Calculated properties

Formula	Symmetry	System	Theory	Remark	Result
Ba2O6PdTi	Fm-3m, No. 225	-	DFT-PBEsol	-	formation energy -2.40 eV atom⁻¹
Ga2InN4Sc	P3m1, No. 156	at a pressure of 3 GPa	hybrid DFT (HSE06)	-	theoretical smallest valence-to-conduction band gap at the same k-point 2.294 eV
CdSn2Se2Te	P3m1	-3% biaxial strain in the (0001) plane	rev-vdW-DF2	-	mean density of states in a window of roughly ±0.2 eV centred on E_F 0.081 states/eV per atom
HfZrSe2Te2	Pm	-	DFT (LDA)	-	theoretical band gap E_g 0.00 eV
AlCaRhSi2	I-4m2, No. 119	-	PBEsol+DMFT	-	largest screened d-shell local moment in the paramagnetic phase 0.043 μB; maximum instantaneous local moment of a d shell 1.116 μB; ratio of the quasiparticle effective mass to the band mass 1.036
HfPt9Ti2	P-3m1, No. 164	-	DFT-PBEsol	-	longitudinal sound speed in the polycrystalline material 4.798 km s⁻¹; polycrystalline shear wave velocity 2.570 km s⁻¹; elastic Debye temperature θ_D 345.1 K
In2Ti3Zn	P4/mmm, No. 123	-	r2SCAN+SOC	-	volume 17.7 A^3/atom
ordered K1.25Li0.75O	P-43m, No. 215	-	rMGGAC	doubtful	directionally averaged hole effective mass (harmonic mean) 8.945 m_0